Computed values

| formula | space group | case | observed | functional | remark | result |
|---|---|---|---|---|---|---|
| zinc-blende AlP | F-43m | - | a = 5.451 Å (sphalerite, 298 K) | PBEsol | - | cell length a 5.471 Å |
| monoclinic hafnia | P2$_{1}$/c, no. 14 | Hf$_\text{i}$ center, charge +2, atom: Hf with 7 O at 2.05 to 2.26 Å, 4.2 Å from the defect | - | r2SCAN ΔSCF | such values missed their lab check, which had only other elements; the frozen core may make Hf's shifts 10 to 20% too large | initial-state contribution to the Hf 4f core-level shift relative to the perfect crystal 0.53 eV |